Simulation summary

Calculations on Ni2GeSi (Pmn21) with PET-OMat-S (machine-learned potential) yield a volume of 13 Å3/atom.